With HSE06 hybrid DFT, we obtain for neutral V_Ca in As2CaLaPd2 (P-3m1, #164) (supercell size: 24 atoms) an electronic density of states near the Fermi level (within about 0.4 eV) of 0.336 states/eV per atom.